Calculated properties

| Formula | Symmetry | System | Theory | Remark | Result |
|---|---|---|---|---|---|
| ordered Ba₁.₅Sr₀.₅HfS₄ | C2 | - | DFT (PBEsol) | - | mean electron effective mass 2.00 electron masses |
| MoW3O12 | Pm | -0.8% biaxial strain in the (001) plane | HSE06 hybrid DFT | without LO-TO splitting | highest zone-center phonon frequency 1089 cm⁻¹ |
| MgY2Cu | P4/mmm | - | optB88-vdW | - | formation energy -0.18 eV per atom |
| In₃ZnSr₂ | Cm | - | MACE-MPA-0 (machine-learned potential) | - | volume 28.6 Å³ per atom |
| RhMnTiGe | F4̄3m | lattice fixed to that of TiMnRhSn | DFT (PBEsol) | doubtful | lowest optical phonon at the zone centre (negative if imaginary) 163.8 cm⁻¹ |
| cubic inverse perovskite Ca₃GeO | - | under 2 GPa | r2SCAN meta-GGA | without LO-TO splitting | highest zone-center phonon frequency 370 cm⁻¹ |
| ScLuGe₂O₇ | C2 | - | MACE-MPA-0+D3(BJ) (machine-learned potential) | - | shear modulus (Hill average) 48.77 GPa; Young's modulus (Hill average) 131.4 GPa; Poisson's ratio (Hill average) 0.347; longitudinal speed of sound in a polycrystal 6.125 km/s; transverse speed of sound in a polycrystal 2.966 km/s; elastic Debye temperature 422.1 K |
| InAgPdCo | Pmmm | shear strain of +1.5% between the [001] and [010] directions | DFT-LDA | doubtful: it relaxed to a cell whose proportions differ from the given one's by over 8% | net magnetic moment 0.21 μB per atom |